Calculated properties

Crystal; Symmetry; Method; Remark; ω_max(Γ) [cm⁻¹]
rhombohedral AlGeTe; R-3m, #166; r2SCAN+rVV10; without LO-TO splitting; 405
monoclinic In2Te2S; C2/m, #12; r2SCAN+rVV10; "has imaginary modes; without LO-TO splitting"; 376
tetragonal Ag3Zn2F7; I4/mmm, #139; DFT (r2SCAN); "has imaginary modes; without LO-TO splitting"; 474
monoclinic MnPdTiSe4; Cm, #8; DFT (r2SCAN); without LO-TO splitting; 299
orthorhombic BiCd2O2(AsO4); Cmc21, #36; DFT (r2SCAN); without LO-TO splitting; 823
trigonal RbK2Gd(PO4)2; P-3m1, #164; DFT (r2SCAN); "has imaginary modes; without LO-TO splitting"; 1176
rhombohedral SrCa2(PO4)2; R-3m, #166; DFT (r2SCAN); "has imaginary modes; without LO-TO splitting"; 1061
orthorhombic perovskite NaUO3; -; r2SCAN+U; without LO-TO splitting; 785